Calculated properties

[r2SCAN meta-GGA] interstitial F at the coincidence interface of NiAl(110) with Si-terminated 3C-SiC(111), lowest-energy site, one solute atom per 1.16 nm², 10:14 surface unit cell match, twist angle 10.9°, SiC strain 1.4% and -0.6% (remark: an idealized interface, with no sites tried inside the SiC): closest F-Si separation at the solute atom = 1.69 angstrom, closest F-Al separation at the solute atom = 1.74 angstrom, F solute charge from Bader analysis = -1.00 e, Voronoi atomic volume of segregated F = 11.9 Å3
[r2SCAN ΔSCF on r2SCAN+rVV10 geometries] bare TiN(100), C atom (bonded to 2 H and 2 C; one of 2 alike) of intact adsorbed (benzene)(1,3-cyclohexadiene)ruthenium, coverage 0.86 per nm² (remark: its lab check passed, but had no case like this; partly dissociated, with a bond stretched by over 18%; the hole is probably overscreened in this small cell; a charge-transfer final state, so the main line may lie higher): C 1s BE (vs. E_F, one-point calibration to experiment) = 285.70 eV
[rev-vdW-DF2//r2SCAN+rVV10] O2 adsorbed on Si0.5Ge0.5(100)-(2×1), with one Cl on each dimer atom, coverage 0.82 per nm², intact (remark: not checked against measurements; one random arrangement of the alloy; at best metastable, as a reacted form is lower in r2SCAN+rVV10; a bond of the surface opens): adsorption energy, defined as E(adsorbate/surface) − E(surface) − E(free adsorbate) = -1.03 eV
[HSE06-D3(BJ)//r2SCAN+rVV10 with a CCSD(T) cluster correction] OH-terminated α-quartz SiO2(0001) (geminal silanols, 9.7 OH/nm²), etch step (*O)2SiF2 + H2S(g) → (*O)SiF2(SH) + *OH (H2S breaking the Si-O back bond), cell area 1.44 nm² (remark: r2SCAN+rVV10 missed its lab check on barriers; a higher saddle may lie on the way): barrier height ΔE‡ above the adsorbed pre-reaction complex = 2.41 eV, ΔE‡ measured from the separated reactants = 1.91 eV, reverse activation energy = 1.35 eV
[ωB97M-V//ωB97X-D3(BJ)] gaseous Sn(OH)(dmap), name: (1-dimethylamino-2-propoxo)(hydroxo)tin: O 2p character of the vertically ionized orbital = 34 %, Sn 5s character of the vertically ionized orbital = 28 %, Sn 5p character of the vertically ionized orbital = 25 %, C 2p character of the vertically ionized orbital = 5 %, r.m.s. radius of the orbital that loses an electron on vertical ionisation = 2.0 angstrom
[DD-PBE0] O_i in a-In-Ga-Zn-O (In:Ga:Zn = 3:1:1), where, in charge state 0, a peroxide bond joins an O lying 2.08 Å from Ga and 2.11 Å from In to an O lying 2.18, 2.24 and 2.43 Å from three In atoms (remark: a learned potential made the glass; not checked against measurements, and a related check on crystals missed; one site in one model): transition level (0/2-) below E_c = 1.29 eV, transition level (0/2-) above E_v = 1.83 eV
[optB88-vdW//rev-vdW-DF2] the reaction CoO(acac)* → Co(acac)* + O* on Co(0001), acac: acetylacetonate (remark: this method puts whole depositions too far uphill): reaction energy relative to isolated adsorbed species, without coadsorbate interactions = 0.19 eV
[HSE06 hybrid DFT] O-site F dopant in low-density a-InGaZnO4 (5.53 g/cc), O site originally coordinated by Ga (1.87 Å) and three In (2.11, 2.24 and 2.42 Å) (remark: a learned potential made the glass; not checked against measurements; one site in one model; includes a lasting rearrangement of the glass): reaction energy for filling the oxygen vacancy with ½F2 (charge state 0 → +1, Fermi level at the CBM, negative if favorable) = -4.32 eV, reaction energy for filling the oxygen vacancy with ½F2 (charge state +2 → +1, Fermi level at the CBM, negative if favorable) = -4.44 eV
[RPBE on r2SCAN geometries] Ag in Fm-3m, #225, Rh replacing Ag at the peak of the γ-surface path for a 1/6[11-2] displacement on (111) (remark: not checked against measurements): E_seg at the site nearest the fault plane, negative for binding = 0.056 eV, E_seg at the most stable site near the fault, negative for binding = -0.001 eV
[optB88-vdW//rev-vdW-DF2] the reaction Zn(C2H5)* + H* → Zn* + C2H6* on Ru(0001) precovered with 11.8 O per nm², 1.02 nm² cell (remark: the same calculation in rev-vdW-DF2 missed its lab check on clean surfaces' barriers; the barrier may be too low, as DFT didn't follow the whole path; DFT didn't follow the whole path): E_TS − E_IS, with the reactants adsorbed separately as the initial state = 1.45 eV, reverse reaction barrier with respect to separately adsorbed products = 1.39 eV
[ωB97M-V with measured sublimation enthalpies] the reaction MoH2Cp2(g) + 4 CH3OH(g) → Mo(s) + 5 C2H4(g) + 4 HCHO(g) (remark: this method missed its lab check): ΔH_rxn(298 K) = 3.52 eV
[r2SCAN + T-matrix and Boltzmann transport] zincblende GaAs, gallium vacancies, [defect] = 1×10²⁰ cm⁻³, q = -3, ignoring scattering from mobile carriers (remark: this method missed its lab check on dopants that give free carriers; the defect's scattering is probably a little low; the change in the bonds probably reaches beyond the atoms calculated; a lower structure may have been missed; this charge state may not be the stable one): lattice thermal conductivity suppression (1 − κ_L/κ_L,0) at 300 K = 56 %, increase in thermal resistivity at 300 K = 30 m K/kW
[r2SCAN+rVV10] substrate-free Hf0.5Zr0.5O2 film 6 cation layers thick, cut parallel to the (010) plane of the antipolar Pbca crystal, indices for lattice parameters 10.0, 5.2 and 5.1 Å, cation planes alternately Hf and Zr, ε_biaxial = -3%, pristine surfaces (remark: not checked against measurements): mean cation q_Bader (cation layer 1 from the surface, two-face average) = 2.58 e, mean cation q_Bader (cation layer 2 from the surface, two-face average) = 2.65 e, mean cation q_Bader (cation layer 3 from the surface, two-face average) = 2.66 e
[r2SCAN+rVV10] pyridine adsorbed on hydroxylated monoclinic ZrO2(-111), with 4.5 bridging OH per nm², coverage 0.75 × 10¹⁴ cm⁻², molecular state: min. d(N–Zr), adsorbate N to surface Zr = 2.50 angstrom
[rev-vdW-DF2] adsorbed SiCl3N(CH3)2 on Si-terminated Mo3Si(110) (remark: an adsorbed state has a lower form, perhaps behind a barrier): adsorption-induced change in zero-point energy = 0.01 eV, net charge of the adsorbed species by Bader analysis = -0.02 e, Δφ on adsorption at 1.35 nm² per adsorbate = -0.55 eV, ω_max of the adsorbate (harmonic) = 3021 cm⁻¹
[HSE06 hybrid DFT] polar orthorhombic (Pca21) HfO2 with Zn on 9.38% of the cation sites and compensating vacancies on 4.69% of the O sites, stress-free, one quasi-random Hf29Zn3O61 cell (remark: not checked against measurements): unit-cell dimension a = 5.204 angstrom, b-axis lattice constant = 5.036 angstrom, lattice constant c = 5.069 angstrom
[r2SCAN+rVV10] β-ZrF4(-111), reaction Zr(hfac)2* + 2 F* → Zr vacancy + ZrF2(hfac)2(g) at a top Zr atom (originally bonded to 6 F), 1.80 nm² cell (remark: not checked against measurements): ΔE_des of the etch product = 2.35 eV
[r2SCAN-D4//ωB97X-D3(BJ)] O⁻ formation from gaseous ReO2Br by electron-induced ion-pair dissociation, leaving ReOBr⁺ (remark: not checked against measurements): E_th (thermochemical, 0 K) = 14.20 eV
[harmonic transition-state theory on RPBE//rev-vdW-DF2] surface reaction SiF3(ads) → SiF2(ads) + F(ads) on C49-TiSi2(021) with Si termination (lattice parameters a < c < b): log10 k_f(200 °C) in s⁻¹ = 4.1, log10 k_f(300 °C) in s⁻¹ = 5.6, log10 k_f(400 °C) in s⁻¹ = 6.6, log10 of the backward rate constant in site⁻¹ s⁻¹ at 300 °C and unit coverages = 7.5
[r2SCAN+rVV10 on rescaled PBEsol geometries] Ir in Fm-3m, #225, ledge along [011] on the (100)-oriented surface, non-reconstructed (7 -1 1) vicinal slab, 1 ML step height, 9.5 Å terrace width (remark: such dipoles came out smaller than the few measured ones): step dipole moment per repeat unit (positive when it reduces the work function) = 0.127 D
[ωB97M-V//ωB97X-D3(BJ)] bond cleavage in gaseous TeO2Cl2⁻ yielding TeOCl2⁻ and a neutral O atom (remark: not checked against measurements; unsure, as CCSD(T) disagrees): dissociation energy at 0 K = 2.66 eV
[ωB97M-V//ωB97X-D3(BJ)] reactant-side complex in the vapor-phase WCl5 + Si(O)(OSiH3)2 reaction producing W(OSiCl(OSiH3)2)Cl4, doublet; second reactant: a molecular model of a silanone, which is an Si=O; surface modeled: silica (remark: not checked against measurements; strong spin-orbit coupling is left out): ΔH_298 with respect to the isolated reactants = -57.9 kJ mol⁻¹
[RPBE] H2Se on clean Rh(111), coverage 1.01 × 10¹⁴ cm⁻², molecular state (remark: at best metastable, as a reacted form is lower in r2SCAN+rVV10): min. d(Se–Rh), adsorbate Se to surface Rh = 2.46 angstrom
[r2SCAN-D4//ωB97X-D3(BJ)] gas-phase ion-pair formation e⁻ + EtPO3H2 → CH3CHP(O)(OH)2⁺ (rearranged) + H⁻ + e⁻, parent molecule: ethylphosphonic acid (remark: not checked against measurements): E_th (thermochemical, 0 K) = 9.87 eV